Calculations on the interface of GaAs0.3125P0.6875 with In0.0625Al0.9375As0.75P0.25 on a (001) GaAs substrate with HSE06 + spin-orbit coupling yield a CBO (In0.0625Al0.9375As0.75P0.25 − GaAs0.3125P0.6875) of -0.130 eV, a VBO (GaAs0.3125P0.6875 − In0.0625Al0.9375As0.75P0.25) of 0.439 eV, a calculated Eg(GaAs0.3125P0.6875) of 1.66 eV and a calculated Eg(In0.0625Al0.9375As0.75P0.25) of 1.97 eV.
With HSE06 + spin-orbit coupling, we obtain for GaAs0.5P0.5/GaAs on GaAs(001) a CBO (GaAs − GaAs0.5P0.5) of -0.287 eV, a VBO (GaAs0.5P0.5 − GaAs) of -0.143 eV, a calculated Eg(GaAs0.5P0.5) of 1.73 eV and a calculated Eg(GaAs) of 1.30 eV.
With a dielectric-dependent hybrid + spin-orbit coupling, we obtain for the interface of β-In0.25Ga1.75O3 with β-AlIn0.25Ga0.75O3 on a (001) β-In0.25Ga1.75O3 substrate a CBO (β-AlIn0.25Ga0.75O3 − β-In0.25Ga1.75O3) of 0.656 eV, a calculated Eg(β-In0.25Ga1.75O3) of 4.74 eV and a calculated Eg(β-AlIn0.25Ga0.75O3) of 5.54 eV.
Calculations on the interface of In0.75Al0.25As with AlAs0.125Sb0.875 on a (001) In0.875Ga0.125As substrate with HSE06 + spin-orbit coupling yield a CBO (AlAs0.125Sb0.875 − In0.75Al0.25As) of 0.960 eV, a VBO (In0.75Al0.25As − AlAs0.125Sb0.875) of -0.316 eV, a calculated Eg(In0.75Al0.25As) of 0.770 eV and a calculated Eg(AlAs0.125Sb0.875) of 1.41 eV.
With a dielectric-dependent hybrid + spin-orbit coupling, we obtain for the interface of β-Al0.25In0.5Ga1.25O3 with β-Al1.25Ga0.75O3 on a (010) β-Ga2O3 substrate a CBO (β-Al1.25Ga0.75O3 − β-Al0.25In0.5Ga1.25O3) of 1.57 eV, a calculated Eg(β-Al0.25In0.5Ga1.25O3) of 4.58 eV and a calculated Eg(β-Al1.25Ga0.75O3) of 6.37 eV.
With HSE06 + spin-orbit coupling, we obtain for Al0.5Ga0.5As0.5625P0.4375/In0.1875Al0.8125P on GaP0.5625Sb0.4375(001) a CBO (In0.1875Al0.8125P − Al0.5Ga0.5As0.5625P0.4375) of -0.266 eV, a VBO (Al0.5Ga0.5As0.5625P0.4375 − In0.1875Al0.8125P) of 0.436 eV, a calculated Eg(Al0.5Ga0.5As0.5625P0.4375) of 1.72 eV and a calculated Eg(In0.1875Al0.8125P) of 1.89 eV.
With HSE06 + spin-orbit coupling, we obtain for the interface of Hg0.375Zn0.625S0.625Se0.375 with Hg0.3125Zn0.6875Se on a (110) ZnSe substrate a CBO (Hg0.3125Zn0.6875Se − Hg0.375Zn0.625S0.625Se0.375) of 0.0544 eV, a VBO (Hg0.375Zn0.625S0.625Se0.375 − Hg0.3125Zn0.6875Se) of -0.367 eV, a calculated Eg(Hg0.375Zn0.625S0.625Se0.375) of 1.57 eV and a calculated Eg(Hg0.3125Zn0.6875Se) of 1.26 eV.
Calculations on the interface of In0.5625Ga0.4375As0.1875P0.8125 with In0.875Ga0.125As0.8125P0.1875 on a (001) InP substrate with HSE06 + spin-orbit coupling yield a CBO (In0.875Ga0.125As0.8125P0.1875 − In0.5625Ga0.4375As0.1875P0.8125) of -0.436 eV, a VBO (In0.5625Ga0.4375As0.1875P0.8125 − In0.875Ga0.125As0.8125P0.1875) of -0.227 eV, a calculated Eg(In0.5625Ga0.4375As0.1875P0.8125) of 1.21 eV and a calculated Eg(In0.875Ga0.125As0.8125P0.1875) of 0.551 eV.
With HSE06 + spin-orbit coupling, we obtain for the interface of Ge with CdS on a (110) Ge0.90625Sn0.09375 substrate (remark: this method failed a lab check: barrier for electrons) a CBO (CdS − Ge) of -0.251 eV. In experiments on the interface of Ge with CdS, the conduction band offset is 0 eV (in size, amorphous Ge on cleaved CdS, photoemission).
Calculations on the interface of Zn0.1875Cd0.8125S with In0.125Al0.0625Ga0.8125As on a (110) Ge substrate with HSE06 + spin-orbit coupling (remark: this method failed a lab check: barrier for electrons) yield a CBO (In0.125Al0.0625Ga0.8125As − Zn0.1875Cd0.8125S) of 0.412 eV.
Calculations on the interface of MgSe with MgSe0.875Te0.125 on a (001) MgSe substrate with HSE06 + spin-orbit coupling yield a CBO (MgSe0.875Te0.125 − MgSe) of -0.00763 eV, a VBO (MgSe − MgSe0.875Te0.125) of -0.446 eV, a calculated Eg(MgSe) of 3.52 eV and a calculated Eg(MgSe0.875Te0.125) of 3.07 eV.
With HSE06 + spin-orbit coupling, we obtain for the interface of In0.125Ga0.875Sb with Al0.3125Ga0.6875Sb on a (001) GaSb substrate a CBO (Al0.3125Ga0.6875Sb − In0.125Ga0.875Sb) of 0.346 eV, a VBO (In0.125Ga0.875Sb − Al0.3125Ga0.6875Sb) of 0.184 eV, a calculated Eg(In0.125Ga0.875Sb) of 0.453 eV and a calculated Eg(Al0.3125Ga0.6875Sb) of 0.984 eV.
Calculations on In0.5625Al0.4375P/In0.5625Al0.4375As0.3125P0.6875 on In0.5625Al0.4375P(001) with HSE06 + spin-orbit coupling yield a CBO (In0.5625Al0.4375As0.3125P0.6875 − In0.5625Al0.4375P) of 0.0925 eV, a VBO (In0.5625Al0.4375P − In0.5625Al0.4375As0.3125P0.6875) of -0.223 eV, a calculated Eg(In0.5625Al0.4375P) of 2.19 eV and a calculated Eg(In0.5625Al0.4375As0.3125P0.6875) of 2.05 eV.
Calculations on AlAs/In0.5625Al0.1875Ga0.25As on AlAs0.8125Sb0.1875(001) with HSE06 + spin-orbit coupling yield a CBO (In0.5625Al0.1875Ga0.25As − AlAs) of -0.419 eV, a VBO (AlAs − In0.5625Al0.1875Ga0.25As) of -0.499 eV, a calculated Eg(AlAs) of 1.84 eV and a calculated Eg(In0.5625Al0.1875Ga0.25As) of 0.927 eV.
With HSE06 + spin-orbit coupling, we obtain for ZnSe/Al0.75Ga0.25As on Ge(110) (remark: this method failed a lab check: barrier for electrons) a CBO (Al0.75Ga0.25As − ZnSe) of 0.274 eV.
With HSE06 + spin-orbit coupling, we obtain for In0.0625Ga0.9375As/Al0.0625Ga0.9375As on GaAs(001) a CBO (Al0.0625Ga0.9375As − In0.0625Ga0.9375As) of 0.113 eV, a VBO (In0.0625Ga0.9375As − Al0.0625Ga0.9375As) of 0.0687 eV, a calculated Eg(In0.0625Ga0.9375As) of 1.19 eV and a calculated Eg(Al0.0625Ga0.9375As) of 1.37 eV.